First-principles data

## an O vacancy with added H and F near the interface of amorphous HfO2 on amorphous SiO2, 0.3 Å into the amorphous HfO2 from interface 1
r²SCAN results
remark: one site in one model; a lower structure may be missing; not checked against measurements
passivation reaction energy (negative if exothermic) exchanging atoms with H2 molecules and F2 molecules (Fermi level at mid-gap of amorphous HfO2): -4.97 eV
passivation reaction energy (negative if exothermic) from HF (Fermi level at mid-gap of amorphous HfO2): -2.15 eV